Calculated properties

ZrTiNbN3 in Imm2, No. 44, ε_biax = +1.6% in the (001) plane; RPBE; density of states N(E) averaged over approximately EF ± 0.2 eV: 0.430 states/eV per atom; elastic strain energy: 8.617 meV atom⁻¹; avg. in-plane stress (+ = tension): 7.300 GPa
Hf2CSi in Imm2, No. 44; WC; density of states N(E) averaged over approximately EF ± 0.2 eV: 0.731 states/eV per atom; average Fermi velocity: 3.310 10⁵ m/s
NiAs-type TiSb, uniaxially strained by +3% along [0001]; AM05; density of states N(E) averaged over approximately EF ± 0.2 eV: 0.951 states/eV per atom; average Fermi velocity: 2.572 10⁵ m/s
BaLaPd4As4 in C2/m, No. 12; WC; density of states N(E) averaged over approximately EF ± 0.2 eV: 0.389 states/eV per atom
HfCrTaN3 in P3m1, on the lattice of HfTiTaN3; DFT-LDA; density of states N(E) averaged over approximately EF ± 0.2 eV: 0.381 states/eV per atom; spin polarization ratio near the Fermi energy: -13.37 %; largest atomic spin magnetic moment: 2.003 Bohr magnetons
CrPAs in C2/m, No. 12, shear strain of +1.5% between the [010] and [001] directions; DFT (PBE); density of states N(E) averaged over approximately EF ± 0.2 eV: 0.309 states/eV per atom; elastic strain energy: 0.797 meV atom⁻¹; shearing stress: 1.234 GPa
PbSiCSn in R3m, No. 160; MS2; density of states N(E) averaged over approximately EF ± 0.2 eV: 0.346 states/eV per atom; average Fermi velocity: 8.405 10⁵ m/s
In4Te3 in R-3m, No. 166; DFT (PBEsol); density of states N(E) averaged over approximately EF ± 0.2 eV: 0.460 states/eV per atom
NbW2Mo in Imm2; r2SCAN meta-GGA; density of states N(E) averaged over approximately EF ± 0.2 eV: 0.403 states/eV per atom
HfNb3WC5 in R3m, +1% biaxial strain in the (0001) plane; DFT (PBEsol); density of states N(E) averaged over approximately EF ± 0.2 eV: 0.308 states/eV per atom; elastic strain energy: 4.118 meV atom⁻¹; avg. in-plane stress (+ = tension): 5.902 GPa
Co2PI in P-6m2, No. 187, in the unit cell of Mn2PI; PBE+D2; density of states N(E) averaged over approximately EF ± 0.2 eV: 1.288 states/eV per atom; average Fermi velocity: 1.742 10⁵ m/s; spin polarization ratio near the Fermi energy: -60.27 %; largest atomic spin magnetic moment: 0.627 Bohr magnetons
HgBa2CuO4 in P4/mmm, No. 123, (001) biaxial strain, ε∥ = +3%, ε⊥ = 0; DFT-LDA; density of states N(E) averaged over approximately EF ± 0.2 eV: 0.094 states/eV per atom; elastic strain energy: 19.77 meV atom⁻¹; avg. in-plane stress (+ = tension): 5.749 GPa
YNi2B2C in I4/mmm, at 9 GPa; r2SCAN meta-GGA; density of states N(E) averaged over approximately EF ± 0.2 eV: 0.436 states/eV per atom
ordered Sn0.25Ge0.75 in P-4m2, No. 115, uniaxially strained by -1% along [110]; DFT (PBEsol); density of states N(E) averaged over approximately EF ± 0.2 eV: 0.054 states/eV per atom; elastic strain energy: 0.615 meV atom⁻¹; stress along the uniaxial loading direction (positive for tension): -0.775 GPa
LiHfZr2 in Pmm2, No. 25, at 6 gigapascals; DFT (PBE); density of states N(E) averaged over approximately EF ± 0.2 eV: 1.118 states/eV per atom
In2TeP in Imma; DFT (PBEsol); density of states N(E) averaged over approximately EF ± 0.2 eV: 0.237 states/eV per atom
Bi2RuFeO6 in R3; DFT (PBEsol); density of states N(E) averaged over approximately EF ± 0.2 eV: 0.694 states/eV per atom; spin polarization ratio near the Fermi energy: 15.24 %; largest atomic spin magnetic moment: 3.598 Bohr magnetons
NiAs-type CrTe in P63/mmc, No. 194, ε_biax = -1% in the (0001) plane; DFT (PBEsol) (remark: not the ground state); density of states N(E) averaged over approximately EF ± 0.2 eV: 1.193 states/eV per atom; average Fermi velocity: 3.010 10⁵ m/s; largest atomic spin magnetic moment: 3.619 Bohr magnetons; vs experiment: unstrained CrTe (NiAs type, P63/mmc): ordered moment = 2.45 μB (for Cr)
Pt2Ga3 in P-3m1; PW91; density of states N(E) averaged over approximately EF ± 0.2 eV: 0.231 states/eV per atom
IrCoSi4 in P4/mmm; DFT (PBEsol); density of states N(E) averaged over approximately EF ± 0.2 eV: 0.333 states/eV per atom
TiCu in P-6m2, at 7.5 GPa; PW91+SOC; density of states N(E) averaged over approximately EF ± 0.2 eV: 0.967 states/eV per atom; average Fermi velocity: 3.136 10⁵ m/s
BAlNSb in R3m, No. 160, at 4 gigapascals; DFT (PBE); density of states N(E) averaged over approximately EF ± 0.2 eV: 0.190 states/eV per atom
TaNbRu5Co in Pmm2, No. 25; r2SCAN meta-GGA; density of states N(E) averaged over approximately EF ± 0.2 eV: 1.025 states/eV per atom; spin polarization ratio near the Fermi energy: -15.88 %; largest atomic spin magnetic moment: 1.376 Bohr magnetons
TaV2N3 in P-6m2, No. 187, in the unit cell of TaNb2N3; r2SCAN meta-GGA (remark: doubtful); density of states N(E) averaged over approximately EF ± 0.2 eV: 0.106 states/eV per atom
CaCu5-type YCo5; DFT (PBE); density of states N(E) averaged over approximately EF ± 0.2 eV: 1.592 states/eV per atom; spin polarization ratio near the Fermi energy: -79.36 %; largest atomic spin magnetic moment: 1.527 Bohr magnetons; vs experiment: ordered moment = 1.77 μB (CaCu5 type, for Co, 2c site, neutron diffraction)
IrPdNi2Si4 in Pm, No. 6; DFT (PBE); density of states N(E) averaged over approximately EF ± 0.2 eV: 0.243 states/eV per atom
Cr3GaO in Pm-3m, No. 221; PW91; density of states N(E) averaged over approximately EF ± 0.2 eV: 0.930 states/eV per atom
NbMoN2 in P-6m2, at 7.5 GPa; DFT (PBE); density of states N(E) averaged over approximately EF ± 0.2 eV: 0.444 states/eV per atom; average Fermi velocity: 4.907 10⁵ m/s
Li3Mg5 in P3m1, No. 156, in the unit cell of Li3Ag5; DFT (PBEsol); density of states N(E) averaged over approximately EF ± 0.2 eV: 0.353 states/eV per atom
InNbO2S2 in Cmmm, No. 65; DFT (PBE); density of states N(E) averaged over approximately EF ± 0.2 eV: 0.262 states/eV per atom
BaCuSnSe4 in I4mm; DFT (PBEsol); density of states N(E) averaged over approximately EF ± 0.2 eV: 0.593 states/eV per atom
TaRuAgCo in Pmmm, No. 47; DFT-LDA; density of states N(E) averaged over approximately EF ± 0.2 eV: 0.760 states/eV per atom; average Fermi velocity: 2.635 10⁵ m/s; spin polarization ratio near the Fermi energy: -49.28 %; largest atomic spin magnetic moment: 0.584 Bohr magnetons